First-principles data

PBEsol ΔSCF on HSE06 geometries gives a Si atom (bonded to 3 Si at 2.34 to 2.39 Å; 2.1 Å from the defect's centre; 6.7 Å into the Si from the interface) at a Si vacancy (charge -1; spin moment 1 μB; 6.7 Å into the Si from the interface) in a stack of SiO2 on Si(110) (remark: atoms' shifts narrowly missed their lab check; one small model of the interface; the mean of any spin-split line; the frozen core made Si's shifts 12% too large in test molecules; not converged with the cell's size) a Si 2p core-level shift (CLS) referenced to the same atom in the defect-free cell of -0.99 eV. HSE06 ΔSCF on r²SCAN geometries gives N on Si's site next to interstitial N in diamond cubic Si (space group Fd-3m) (charge 0, atom: Si with 2 N at 1.77 Å and 2 Si at 2.50 Å, part of the defect) (remark: such values missed their lab check; one k-point can split like atoms by about 0.3 eV; the frozen core may make Si's shifts 10 to 20% too large) a Si 2p core-level binding energy shift from the defect-free crystal of 1.39 eV.